First-principles data

With r2SCAN on HSE06 geometries, we obtain for the complex formed by a S dopant on an O site and a La dopant on a Hf site in monoclinic hafnium dioxide (charge 0, spin 1/2, on the O site with 3 Hf at a mean 2.08 Å, about C1 symmetry, nucleus: Hf with 7 O at 2.05 to 2.26 Å and 1 S at 2.74 Å, 2.74 Å from the atom with the most spin) (remark: this charge is never the stable one; the isotropic part lacks core polarization) an isotropic ¹⁷⁷Hf hyperfine coupling a of -10.8 MHz and an axial ¹⁷⁷Hf hyperfine coupling b (A∥ = a + 2b) of 0.30 MHz. Calculations on single Cs atom on S-deficient freestanding monolayer 1T-PtS2, with a closest pair of S atoms removed from the top and bottom surfaces (transition state for permeation through the layer) with r2SCAN+rVV10 yield a distance from the sheet's mid-plane of 0.50 Å, a Bader charge of Cs of 0.79 e, a Hirshfeld moment of Cs of 0.02 μB, a net spin moment of 1 μB, a shortest Cs-Pt distance of 2.97 Å and a shortest Cs-S distance of 3.50 Å. With r2SCAN+rVV10 on r2SCAN geometries, we obtain for Ge interstitial in a-Zr2Al2O7 (averaged over the lowest-energy site in each cell) (remark: not checked against measurements; a learned potential made the glass) a transition level above valence band (+4/+2) of 2.01 eV and a transition level above valence band (+2/0) of 3.08 eV. With PBEsol on HSE06 geometries, we obtain for a Re dopant on a Ti site in tetragonal strontium titanium oxide (charge +2, spin 1/2, about C1 symmetry, nucleus: O with 1 Re at 1.84 Å, 1 Ti at 2.18 Å and 2 Sr at 2.75 Å, 1.84 Å from the atom with the most spin) (remark: some of the distortion may be the host's own) an isotropic ¹⁷O hyperfine coupling a of 0.78 MHz, an axial ¹⁷O hyperfine coupling b (A∥ = a + 2b) of -1.18 MHz, a quadrupole coupling eQVzz/h of ¹⁷O of -0.48 MHz and a net spin on the atom (in its Voronoi cell) of -0.009 electrons.